Within r²SCAN, MgLu2Zn (space group P4/mmm) (remark: without LO-TO splitting) is found to have a highest Γ-point phonon frequency of 229 cm⁻¹.
Within HSE06, tetragonal Zn₃Ga₄Ba (space group P4/mmm) is found to have a density of states N(E) averaged over approximately EF ± 0.2 eV of 0.407 states/eV per atom.
Within PET-OMat-S+D3(BJ) (machine-learned potential), RhBiS (space group P213) is found to have a formation enthalpy of -0.50 eV/atom.
MgHgS2 (space group R-3m) was studied in LDA, where its theoretical smallest valence-to-conduction band gap at the same k-point equals 1.946 eV.
Within SevenNet-l3i5 (machine-learned potential), rhombohedral Zn₂Cu₂MgO₅ (space group R3m) (remark: without LO-TO splitting) is found to have a highest Γ-point phonon frequency of 512 cm⁻¹.
Within SCAN, cubic ReBa₂AgO₆ (space group Fm-3m) is found to have a formation enthalpy of -2.18 eV/atom.
HgPbZn3S3Te2 (space group Cm) was studied in optPBE-vdW, where its theoretical bandgap equals 0.89 eV.
tetragonal RhPtHf₄ (space group P4/mmm) was studied in r²SCAN, where its basal-plane resistivity due to electron-phonon scattering at 300 K equals 22.83 μΩ-cm, its phonon contribution to the c-axis resistivity at 300 K equals 32.10 μΩ-cm, its electron-phonon coupling parameter equals 0.493 and its electronic MFP λe (T = 300 K) equals 4.838 nm.
Within PBEsol, tetragonal Ru₂LaSi₂N (space group I4/mmm) is found to have a frequency of the lowest Γ-point optical mode (negative values denote imaginary frequencies) of 79.16 cm⁻¹.
Within HSE06, monoclinic NiCo₇Ti₄ (space group P2/m) is found to have a volume of 11.8 A^3/atom.
Within r²SCAN, cubic LiIn₃ (space group Pm-3m) (in the unit cell of In₃Ga) (remark: doubtful: the k-mesh, or the interpolation on it, may be too coarse) is found to have a density of states N(E) averaged over approximately EF ± 0.2 eV of 0.456 states/eV per atom and a mean Fermi velocity ⟨vF⟩ of 10.64 10⁵ m/s.
rhombohedral Zn₃CdMgS₅ (space group R3m) was studied in vdW-DF-cx (remark: doubtful: it includes the strain energy of another functional's geometry), where its formation enthalpy equals -0.94 eV/atom.